- InGeTe₃ in R3̄, No. 148: PET-OMAD-S+D3(BJ) (machine-learned potential) GH 17.14 GPa, Young's modulus (Voigt–Reuss–Hill average) 44.82 GPa, elastic stiffness constant C11 73.24 GPa, elastic stiffness constant C12 25.97 GPa, elastic stiffness constant C13 26.58 GPa, elastic stiffness constant C33 49.50 GPa
- Ge3SnSeTe3 in P4/mmm: PET-OMAD-S (machine-learned potential) GH 24.67 GPa, Young's modulus (Voigt–Reuss–Hill average) 63.76 GPa, elastic stiffness constant C11 87.46 GPa, elastic stiffness constant C12 59.57 GPa, elastic stiffness constant C13 7.28 GPa, elastic stiffness constant C33 137.4 GPa
- SnBrI₃ in P2₁, No. 4: PET-OMAD-S+D3(BJ) (machine-learned potential) GH 5.45 GPa, Young's modulus (Voigt–Reuss–Hill average) 13.77 GPa, ν_VRH 0.262
- Sc₃AgIn₂ in P4/mmm, No. 123: PET-OMat-S (machine-learned potential) GH 35.12 GPa, Young's modulus (Voigt–Reuss–Hill average) 90.11 GPa, elastic stiffness constant C11 96.61 GPa, elastic stiffness constant C12 51.42 GPa, elastic stiffness constant C13 58.96 GPa, elastic stiffness constant C33 91.29 GPa
- LuZnAsO in P4/nmm: PET-MAD-S 1.6 (machine-learned potential) GH 35.39 GPa, Young's modulus (Voigt–Reuss–Hill average) 92.85 GPa, elastic stiffness constant C11 184.5 GPa, elastic stiffness constant C12 46.60 GPa, elastic stiffness constant C13 44.91 GPa, elastic stiffness constant C33 115.6 GPa
- Pt₄Si₃Ge₅ in P4̄3m, No. 215: SevenNet-l3i5 (machine-learned potential) GH 9.99 GPa, Young's modulus (Voigt–Reuss–Hill average) 29.18 GPa, maximum zone-centre phonon frequency ω_max of the modelled cell 263.6 cm⁻¹, PtSi₂–PtGe₂ mixing energy (Fm3̄m endmembers as reference) 15.05 meV atom⁻¹, ν_VRH 0.461, isotropic aggregate VP 3.750 km/s
- HfZr2GeO8 in C2/m: PET-OMAD-S (machine-learned potential) GH 100.9 GPa, Young's modulus (Voigt–Reuss–Hill average) 260.2 GPa, ν_VRH 0.290, isotropic aggregate VP 7.187 km/s, polycrystalline transverse sound velocity 3.909 km/s, Debye temperature ΘD from the average sound velocity 570.7 K
- Sr₅MgN₂Sb₂ in I4/mmm, No. 139: PBEsol GH 43.22 GPa, Young's modulus (Voigt–Reuss–Hill average) 102.3 GPa, maximum zone-centre phonon frequency ω_max of the modelled cell 421.9 cm⁻¹, ν_VRH 0.184, isotropic aggregate VP 4.806 km/s, polycrystalline transverse sound velocity 2.991 km/s
- BeCdZn₂Se₄ in R3m, No. 160: MACE-MPA-0 (machine-learned potential) GH 22.42 GPa, Young's modulus (Voigt–Reuss–Hill average) 59.40 GPa, elastic stiffness constant C11 90.32 GPa, elastic stiffness constant C12 41.29 GPa, elastic stiffness constant C13 32.86 GPa, elastic stiffness constant C33 114.5 GPa
- TaNbMn in Imma, No. 74: PET-OMat-S (machine-learned potential) GH 73.16 GPa, Young's modulus (Voigt–Reuss–Hill average) 195.8 GPa, ν_VRH 0.338, isotropic aggregate VP 5.151 km/s, polycrystalline transverse sound velocity 2.547 km/s, Debye temperature ΘD from the average sound velocity 336.8 K
- PtHgF6 in R-3: PET-OMat-S (machine-learned potential) GH 10.97 GPa, Young's modulus (Voigt–Reuss–Hill average) 28.76 GPa, elastic stiffness constant C11 36.55 GPa, elastic stiffness constant C12 10.52 GPa, elastic stiffness constant C13 25.13 GPa, elastic stiffness constant C33 50.74 GPa
- Ta₂Nb₂AsP₃ in Cm, No. 8: PBEsol GH 115.8 GPa, Young's modulus (Voigt–Reuss–Hill average) 291.9 GPa, maximum zone-centre phonon frequency ω_max of the modelled cell 405.6 cm⁻¹, Nb₄AsP₃–Ta₄AsP₃ mixing energy (Cm endmembers as reference) -0.765 meV atom⁻¹, ν_VRH 0.261, isotropic aggregate VP 6.186 km/s
- TaMoRu₄Pt₂ in I4/mmm, No. 139: SevenNet-l3i5 (machine-learned potential) GH 74.54 GPa, Young's modulus (Voigt–Reuss–Hill average) 204.6 GPa, elastic stiffness constant C11 366.2 GPa, elastic stiffness constant C12 184.5 GPa, elastic stiffness constant C13 243.2 GPa, elastic stiffness constant C33 333.0 GPa
- AgPdZn₂ in P4/mmm, No. 123: PET-OMAD-S (machine-learned potential) (remark: doubtful: it relaxed to a cell whose proportions differ from the given one's by over 8%) GH 33.89 GPa, Young's modulus (Voigt–Reuss–Hill average) 93.67 GPa, elastic stiffness constant C11 177.7 GPa, elastic stiffness constant C12 92.88 GPa, elastic stiffness constant C13 127.3 GPa, elastic stiffness constant C33 141.4 GPa
- LuVN2 in P63/mmc: PET-MAD-S 1.6 (machine-learned potential) GH 159.2 GPa, Young's modulus (Voigt–Reuss–Hill average) 387.2 GPa, elastic stiffness constant C11 438.7 GPa, elastic stiffness constant C12 135.3 GPa, elastic stiffness constant C13 97.73 GPa, elastic stiffness constant C33 509.4 GPa
- Ti₅Al₂ in C2/m, No. 12: HISS GH 78.13 GPa, Young's modulus (Voigt–Reuss–Hill average) 195.2 GPa, ν_VRH 0.249, isotropic aggregate VP 7.432 km/s, polycrystalline transverse sound velocity 4.296 km/s, Debye temperature ΘD from the average sound velocity 558.4 K
- Ga₃AlN₃P in R3m, No. 160: PBEsol GH 81.69 GPa, Young's modulus (Voigt–Reuss–Hill average) 207.2 GPa, elastic stiffness constant C11 280.6 GPa, elastic stiffness constant C12 95.51 GPa, elastic stiffness constant C13 73.21 GPa
- Rb4HClBr2 in P2/m: MACE-MPA-0 (machine-learned potential) GH 7.24 GPa, Young's modulus (Voigt–Reuss–Hill average) 18.72 GPa, ν_VRH 0.292, isotropic aggregate VP 2.861 km/s, polycrystalline transverse sound velocity 1.551 km/s, Debye temperature ΘD from the average sound velocity 154.5 K
- Sr₂Mg₂Ag₄Al₃In in Cm, No. 8: PET-MAD-S 1.6 (machine-learned potential) GH 26.23 GPa, Young's modulus (Voigt–Reuss–Hill average) 67.29 GPa, maximum zone-centre phonon frequency ω_max of the modelled cell 283.6 cm⁻¹, SrMgAg₂In₂–SrMgAg₂Al₂ mixing energy (P3̄m1 endmembers as reference) 3.566 meV atom⁻¹, ν_VRH 0.283, isotropic aggregate VP 4.111 km/s
- BaSrAl4O8 in P1: rigid-ion Morse (force field) GH 35.63 GPa, Young's modulus (Voigt–Reuss–Hill average) 90.69 GPa, maximum zone-centre phonon frequency ω_max of the modelled cell 877.9 cm⁻¹, ν_VRH 0.273, isotropic aggregate VP 5.381 km/s, polycrystalline transverse sound velocity 3.009 km/s
- CsRb₃Ca₄As₂Sb₂ in I4mm, No. 107: SevenNet-0+D3(BJ) (machine-learned potential) GH 7.39 GPa, Young's modulus (Voigt–Reuss–Hill average) 19.68 GPa, maximum zone-centre phonon frequency ω_max of the modelled cell 207.5 cm⁻¹, Cs₂Ca₂AsSb–Rb₂Ca₂AsSb mixing energy (P4mm endmembers as reference) 2.476 meV atom⁻¹, ν_VRH 0.331, isotropic aggregate VP 2.896 km/s
- AgInSnO4 in I-4: SevenNet-0 (machine-learned potential) GH 9.59 GPa, Young's modulus (Voigt–Reuss–Hill average) 26.97 GPa, elastic stiffness constant C11 62.19 GPa, elastic stiffness constant C12 46.29 GPa, elastic stiffness constant C13 45.03 GPa, elastic stiffness constant C33 46.54 GPa
- Pd3Cu in Pmmm: PET-OMAD-S (machine-learned potential) GH 47.22 GPa, Young's modulus (Voigt–Reuss–Hill average) 130.2 GPa, ν_VRH 0.379, isotropic aggregate VP 4.594 km/s, polycrystalline transverse sound velocity 2.028 km/s, Debye temperature ΘD from the average sound velocity 283.9 K
- La5YSnSiC2 in Immm: PET-MAD-S 1.6 (machine-learned potential) GH 45.05 GPa, Young's modulus (Voigt–Reuss–Hill average) 111.3 GPa, maximum zone-centre phonon frequency ω_max of the modelled cell 461.7 cm⁻¹, ν_VRH 0.235, isotropic aggregate VP 4.664 km/s, polycrystalline transverse sound velocity 2.744 km/s